Computed values

Task: estimate the DFT (r2SCAN) result for Eu-151 Mossbauer data on EuCrO₄(OH) (P2₁/c).
Answer: mean IS (vs. EuF₃) 1.6 mm/s

Task: estimate the r²SCAN+U result for SrCoO3 (C2/c) (remark: elastically unstable).
Answer: C44 -5.6 GPa, C55 37.5 GPa, C66 57.8 GPa, C15 18.6 GPa, C25 7.8 GPa and C35 10.5 GPa

Task: estimate the r²SCAN shifted to the HSE06 gap result for SrLa₃VO₈ (Cmcm).
Answer: optical absorption edge at 1 μm⁻¹ (direct transitions only) 4.35 eV, calculated absorption onset energy minus bandgap 0.30 eV, optical absorption edge at 10 μm⁻¹ (direct transitions only) 5.20 eV, direct optical absorption coefficient α at λ = 589 nm 0.00 per μm and ideal solar cell efficiency for a 0.5 μm thick absorber with direct absorption only 0.0 %

Q: What does r²SCAN shifted to the HSE06 gap give for Pb2OF2 (P42/nmc)?
A: The n_o(589 nm) is 2.06 and the c-axis refractive index at 589 nm is 2.08.